DFT results

## orthorhombic yttrium molybdenum boride YMoB4 [Pbam]
r2SCAN+rVV10, without spin-orbit coupling, over all directions results
electron effective mass m*: 0.55 m0

## orthorhombic In5Se5Br [Pmn2_1]
HSE06 with spin-orbit coupling where it matters, over all directions results
electron effective mass m*: 0.47 m0

## pyrochlore indium digermanate
r2SCAN, without spin-orbit coupling, over all directions results
electron effective mass m*: 0.23 m0

## La3InTe6 [Cmc21]
r2SCAN+rVV10, without spin-orbit coupling, over all directions results
electron effective mass m*: 0.68 m0

## tetragonal Bi2NdO4Cl [P4/mmm], carriers: electrons
HSE06 with spin-orbit coupling where it matters, over all directions results
remark: without spin-orbit coupling
electron effective mass m*: 0.30 m0

## trigonal calcium magnesium phosphide CaMg2P2 [P-3m1]
r2SCAN+rVV10, without spin-orbit coupling, over all directions results
electron effective mass m*: 0.43 m0

## cubic barium strontium oxide BaSr3O4 [Pm-3m]
r2SCAN+rVV10, without spin-orbit coupling, over all directions results
electron effective mass m*: 0.52 m0

## CuPt-ordered Ga2AsP [R3m]
r2SCAN, without spin-orbit coupling, over all directions results
electron effective mass m*: 0.17 m0

## trigonal PbSi3O8 [P3_221]
r2SCAN, without spin-orbit coupling, over all directions results
electron effective mass m*: 1.08 m0

## tetragonal Zr3GeO8 [I-42m]
r2SCAN meta-GGA results
electron effective mass m*: 1.48 m0

## chalcopyrite cadmium tin diphosphide [I-42d]
HSE06 with spin-orbit coupling where it matters, over all directions results
electron effective mass m*: 0.09 m0
experiment: electron mass = 0.035 m_e (density-of-states)

## tetragonal Cd5Te4Se [I-4]
r2SCAN+rVV10, without spin-orbit coupling, over all directions results
electron effective mass m*: 0.10 m0